Calculated properties

orthorhombic Ge2 Y1 [Cmcm], at the lattice parameters of YSi2 by AM05 -> density of states N(E) averaged over approximately EF ± 0.2 eV 0.420 states/eV per atom
cubic Al1 Ir2 Sc1 [Fm-3m], at the lattice parameters of ScIr2Cd by optB86b-vdW -> compression modulus 125 GPa
triclinic Cl3 Co1 Cu1 I1 [P1] by PET-OMat-S (machine-learned potential) -> formation enthalpy -0.6 eV atom⁻¹
rhombohedral Ir1 O3 Ti1 [R-3m] by r²SCAN (remark: doubtful: it relaxed to a cell whose proportions differ from the given one's by over 8%) -> density of states N(E) averaged over approximately EF ± 0.2 eV 0.485 states/eV per atom, spin polarization near the Fermi level 70.20 %, highest spin magnetic moment among all atomic sites 1.444 μ_B
tetragonal Sn3 Y1 [I4/mmm] by HISS -> calculated electronic band gap 0.0 eV
monoclinic Ce2 Ge1 Pd1 [P2_1/m] by MACE-MPA-0 (machine-learned potential) -> Hill shear modulus 18.46 GPa, E_Hill 50.37 GPa, Voigt-Reuss-Hill Poisson ratio ν_VRH 0.365, polycrystalline longitudinal sound velocity 3.330 km/s, isotropic aggregate VS 1.537 km/s, elastic Debye temperature θD 177.7 K
tetragonal Cu2 Ge1 Mn1 S4 [I-42m] by PBEsol -> net magnetization 0.6 μB per atom
rhombohedral Br3 Fe1 [R-3], pressurized to 1 GPa by r²SCAN+rVV10 -> net magnetization 0.0 μB per atom